Computed values

* Te2SeO7 (space group Pmn21): HSE06+D3 isotopically pure mean κ_L at room temperature (HSE06, BTE) 1.71 W/(m K), increase in lattice thermal conductivity on isotopic purification at room temperature (HSE06) 0.58 %
* germanium(IV) selenide (space group R-3m), temperature: 300: HSE06+D3 (remark: k-mesh untested) isotopically pure mean κ_L at room temperature (HSE06, BTE) 6.04 W/(m K)